Calculated properties

Formula, System, Method, Remark, Oxygen-17 quadrupolar coupling C_Q [MHz]
amorphous InGaZnO4 (cooled at 270 K/ps), "O atom (bonded to 2 In and 2 Zn; 2.72 Å from the defect) at an O vacancy holding one H (charge +1; as H on metal; the missing O was bonded to 1 In and 2 Zn; nearest metals Zn at 1.8 Å, In at 2.2 Å, Zn at 2.3 Å, In at 2.8 Å and Ga at 3.1 Å)", LAK on r2SCAN geometries, "such values missed their lab check; a learned potential made the glass; includes a lasting rearrangement of the glass; the sign means little, as η is near 1", -2.21